{"compound": "Si(100)-(2×1):F with one F per dimer atom", "system": "etch step F2(g) → F (on a further Si) + F (on the site's neighbour Si), with the surface's As-Si and Si-Si parted (the first reaction of F2 near the Si-Si back bond of (*Si)2(*SiF)SiF; doped with As; As in place of a subsurface Si, two bonds from the site), 1.18 nm² cell", "method": "r2SCAN+rVV10", "remark": "for very heavy doping, and the dopant's effect is uncertain by about 0.1 eV", "change in the slab's outward dipole per simulation cell from the unreacted surface to the products before desorption [e Å]": -0.10}